Simulation summary

PtS<sub>2</sub> (space group P-3m1) was studied in PBE+D3(BJ), where its compression modulus equals 63 GPa.
MgCd<sub>3</sub>O<sub>4</sub> (space group P3m1) was studied in GGA-PBEsol, where its atomic volume equals 15.2 A^3/atom.
Ti (space group Fm-3m) was studied in r²SCAN (remark: doubtful: it includes the strain energy of another functional's geometry), where its total energy with respect to the body-centered cubic phase equals -71.61 meV/atom.
VSiC<sub>2</sub> (space group P3m1) was studied in PET-OMat-S (machine-learned potential), where its formation energy per atom equals -0.03 eV/atom.
1T-TaSe<sub>2</sub> (space group P-3m1) was studied in rev-vdW-DF2, where its frequency of the lowest Γ-point optical mode (negative values denote imaginary frequencies) equals 147.5 cm⁻¹.
Li<sub>4</sub>MnSb<sub>2</sub> (space group I4/mcm) was studied in GGA-PBE, where its total magnetic moment per atom equals 0.00 Bohr magnetons per atom.
Within LDA, Sr<sub>2</sub>TiN<sub>2</sub>I<sub>2</sub> (space group I4/mmm) (P = 10 GPa) (remark: doubtful: the gap is so narrow that the bands may be inverted) is found to have a hole effective mass (harmonic mean over directions) of 0.207 m_0.
InAl<sub>2</sub>As<sub>3</sub> (space group I-4m2) (fixed InAl<sub>2</sub>Sb<sub>3</sub> cell) was studied in GGA-PBEsol, where its mean nearest-neighbour distance equals 2.697 Å and its average nearest-neighbor distance at the 4-coordinate As site equals 2.722 Å.
CaMn<sub>2</sub>O<sub>4</sub> (space group C2/c) was studied in WC+U, where its maximum site-projected spin moment equals 3.573 μB. In the lab, CaMn2O4 (orthorhombic, Pbcm) shows an ordered moment of 3.6 μB (for Mn, 4.2 K).
Within GGA-PBEsol, w-BN (+2% [0001] uniaxial strain) is found to have a static ε<sub>r</sub> of 7.0. As measured, unstrained BN (cubic) has a static permittivity of 7.1 (polycrystal, 298 K, hot-pressed compact of crystallites, infrared reflectivity oscillator analysis).
TiTaAl<sub>6</sub> (space group Cmmm) ((001) plane strained biaxially by -1.5%) was studied in PW91, where its near-Fermi-level density of states (DOS, window half-width ≈ 0.2 eV) equals 0.290 states/eV per atom.
Within GGA-PBE, SnGeSi6 (space group R3m) is found to have a formation energy per atom of 0.08 eV/atom.